Within r2SCAN, from the Fermi surface, Sn4As3 (R-3m) is found to have a mean plasma frequency in r2SCAN of 4.91 eV.
Within r2SCAN, from the Fermi surface, 1T-RhTe$_2$ (P-3m1, no. 164) is found to have a mean plasma frequency in r2SCAN of 5.53 eV.
ZrTe2 (P-3m1) was studied in r2SCAN, from the Fermi surface, where its mean plasma frequency in r2SCAN equals 2.58 eV.
Within r2SCAN, from the Fermi surface, Pb$_2$Sn$_2$As$_3$ (R-3m, no. 166) is found to have a mean plasma frequency in r2SCAN of 3.81 eV.